Calculated properties

crystal; symmetry; method; remark; result
Cu₂BS₃; Cmc2₁, no. 36; Boltzmann equation in r2SCAN; "without scattering by electrons; metallic, and in good metals electrons carry most of the heat; the lattice part leaves out scattering by electrons, so may be too high"; "lattice thermal conductivity anisotropy ratio κ_max/κ_min at room temperature (BTE, r2SCAN) 1.16; r2SCAN BTE phonon thermal conductivity κph in the direction of poorest heat conduction at room temperature 5.95 W/m·K; directionally averaged lattice thermal conductivity κL at room temperature from the r2SCAN phonon BTE 6.51 W/m·K"
Y2W2O7; R3m; Boltzmann equation in r2SCAN; without scattering by electrons or spins; "lattice thermal conductivity anisotropy ratio κ_max/κ_min at room temperature (BTE, r2SCAN) 1.37; r2SCAN BTE phonon thermal conductivity κph in the direction of poorest heat conduction at room temperature 1.11 W/m·K; directionally averaged lattice thermal conductivity κL at room temperature from the r2SCAN phonon BTE 1.39 W/m·K; average lattice thermal conductivity at room temperature for a grain size of 20 nm (r2SCAN) 1.03 W/m·K"
Y2SiSe; I41/amd; Boltzmann equation in r2SCAN; "without scattering by electrons; metallic, and in good metals electrons carry most of the heat; the lattice part leaves out scattering by electrons, so may be too high"; "lattice thermal conductivity anisotropy ratio κ_max/κ_min at room temperature (BTE, r2SCAN) 1.16; lowest directional κL at room temperature (r2SCAN) 19.52 W/m·K; directionally averaged lattice thermal conductivity κL at room temperature from the r2SCAN phonon BTE 21.56 W/m·K"
orthorhombic holmium orthochromite; -; Boltzmann equation in r2SCAN; without scattering by spins; "lattice thermal conductivity anisotropy ratio κ_max/κ_min at room temperature (BTE, r2SCAN) 1.12; r2SCAN BTE phonon thermal conductivity κph in the direction of poorest heat conduction at room temperature 8.65 W/m·K; directionally averaged lattice thermal conductivity κL at room temperature from the r2SCAN phonon BTE 9.16 W/m·K; average lattice thermal conductivity at room temperature for a grain size of 20 nm (r2SCAN) 3.07 W/m·K"
CoCaN; P4₂/mmc, no. 131; Boltzmann equation in r2SCAN; without scattering by spins; "lattice thermal conductivity anisotropy ratio κ_max/κ_min at room temperature (BTE, r2SCAN) 3.90; r2SCAN BTE phonon thermal conductivity κph in the direction of poorest heat conduction at room temperature 7.48 W/m·K; directionally averaged lattice thermal conductivity κL at room temperature from the r2SCAN phonon BTE 21.94 W/m·K; average lattice thermal conductivity at room temperature for a grain size of 50 nm (r2SCAN) 13.3 W/m·K"
PdFe₂MgO₆; R3, no. 146; Boltzmann equation in r2SCAN; without scattering by spins; "lattice thermal conductivity anisotropy ratio κ_max/κ_min at room temperature (BTE, r2SCAN) 1.11; r2SCAN BTE phonon thermal conductivity κph in the direction of poorest heat conduction at room temperature 10.31 W/m·K; directionally averaged lattice thermal conductivity κL at room temperature from the r2SCAN phonon BTE 10.68 W/m·K"
Ag2BeSnTe4; I-42m; Boltzmann equation in r2SCAN; without scattering by electrons; "lattice thermal conductivity anisotropy ratio κ_max/κ_min at room temperature (BTE, r2SCAN) 1.38; r2SCAN BTE phonon thermal conductivity κph in the direction of poorest heat conduction at room temperature 1.73 W/m·K; directionally averaged lattice thermal conductivity κL at room temperature from the r2SCAN phonon BTE 2.16 W/m·K"
Cu₂SiTe₃; Cc, no. 9; Boltzmann equation in r2SCAN; -; "lattice thermal conductivity anisotropy ratio κ_max/κ_min at room temperature (BTE, r2SCAN) 1.06; r2SCAN BTE phonon thermal conductivity κph in the direction of poorest heat conduction at room temperature 6.12 W/m·K; mean relative phonon linewidth at room temperature (r2SCAN) 1.3 %; directionally averaged lattice thermal conductivity κL at room temperature from the r2SCAN phonon BTE 6.25 W/m·K"
Ba2Sr2CaTi5O15; Pm; Boltzmann equation in r2SCAN; -; "lattice thermal conductivity anisotropy ratio κ_max/κ_min at room temperature (BTE, r2SCAN) 2.20; r2SCAN BTE phonon thermal conductivity κph in the direction of poorest heat conduction at room temperature 1.82 W/m·K; ⟨Γ/ω⟩ (phonon BTE, r2SCAN, 300 K) 5.68 %; lattice thermal conductivity (κxx + κyy + κzz)/3 at room temperature in r2SCAN 3.03 W/m·K"
FeCaF₅; P2₁/c, no. 14; Boltzmann equation in r2SCAN; without scattering by spins; "lattice thermal conductivity anisotropy ratio κ_max/κ_min at room temperature (BTE, r2SCAN) 1.17; r2SCAN BTE phonon thermal conductivity κph in the direction of poorest heat conduction at room temperature 1.60 W/m·K; lattice thermal conductivity (κxx + κyy + κzz)/3 at room temperature in r2SCAN 1.77 W/m·K"
germanium disulphide (GeS₂); I4̄2d, no. 122; Boltzmann equation in r2SCAN; -; "lattice thermal conductivity anisotropy ratio κ_max/κ_min at room temperature (BTE, r2SCAN) 1.37; r2SCAN BTE phonon thermal conductivity κph in the direction of poorest heat conduction at room temperature 6.55 W/m·K; mean relative phonon linewidth at room temperature (r2SCAN) 0.6 %; directionally averaged lattice thermal conductivity κL at room temperature from the r2SCAN phonon BTE 7.36 W/m·K"
ordered In₀.₇₅Al₀.₂₅Bi; P4̄3m, no. 215; Boltzmann equation in r2SCAN; "without scattering by electrons; metallic, and in good metals electrons carry most of the heat; the lattice part leaves out scattering by electrons, so may be too high"; "lattice thermal conductivity anisotropy ratio κ_max/κ_min at room temperature (BTE, r2SCAN) 1.00; r2SCAN BTE phonon thermal conductivity κph in the direction of poorest heat conduction at room temperature 5.81 W/m·K; lattice thermal conductivity (κxx + κyy + κzz)/3 at room temperature in r2SCAN 5.81 W/m·K"